Simulation summary

Calculations on GaAlNAs [Pmc21] with GGA-PBEsol yield a density of 4.813 g/cm³ and a mean distance to the nearest neighbour of 2.068 Å. With GGA-PBE, we obtain for PdNiSi [P3m1] a density of 7.954 g/cm³, a mean distance to the nearest neighbour of 2.342 Å, a lattice constant a of 3.912 Å, a lattice constant c of 6.085 Å and a mean distance from the Pd site to its 10 nearest neighbours of 2.660 Å.